Simulation summary

| compound | space group | case | lab value | theory | remark | E_vac − E_CBM [eV] |
|---|---|---|---|---|---|---|
| Pb2SSe | R-3m | (11-20) surface plane, film 4.2 angstroms in thickness | - | r²SCAN | - | 3.03 |
| HZO | Pc | (010) surface plane, film 15.7 angstroms in thickness | - | PBE0@PBE | - | 2.53 |
| Al3As2Sb | Imm2 | (100) surface, 10.3 Å film | - | HSE06 | - | 4.35 |
| In2TeS | - | two-dimensional (2D) nanosheet | - | r²SCAN | doubtful | 4.02 |
| WZ indium phosphide | - | (10-10) surface plane, film 7.2 angstroms in thickness | InP (F-43m): electron affinity = 4.38 eV (p-type) | PBEsol | - | 4.01 |
| α-alane (aluminum hydride) | - | (11-20) surface plane, film 11.0 angstroms in thickness | - | PBEsol | - | 4.53 |
| Sr4Bi2O | I4/mmm | (100) surface plane, film 10.1 angstroms in thickness | - | PBE | - | 2.61 |
| beta-gallium selenide | - | two-dimensional (2D) nanosheet, 4 ML | GaSe (phase not stated): electron affinity = 3.35 eV | PBEsol+D3 | - | 3.98 |
| GaAlSb2 | P3m1 | (11-20) surface, 8.7 Å film | - | r²SCAN | - | 3.95 |
| GeBi2Te4 | R3m | two-dimensional (2D) nanosheet, layer number N = 1 | - | r2SCAN+rVV10 | doubtful | 4.16 |
| tetragonal lead(II) oxide | - | two-dimensional (2D) nanosheet, 2 ML | - | rev-vdW-DF2 | - | 2.48 |
| wurtzite gallium antimonide | - | (11-20) surface plane, film 8.6 angstroms in thickness | GaSb (zinc blende, F-43m): electron affinity = 4.06 eV | PBE | - | 3.62 |
| In3GaSe4 | - | sheet | - | r2SCAN+D3(BJ) | doubtful | 4.43 |
| PbGeSSe | Pmn2_1 | (010) surface plane, film 11.5 angstroms in thickness | - | MS2 | - | 2.78 |
| In2NAs | P3m1 | (11-20) surface plane, film 7.7 angstroms in thickness | - | PBEsol+D3(BJ) | - | 4.55 |
| ZrPdSn | F-43m | (110) surface, 4.5 Å film | - | PBEsol | - | 3.95 |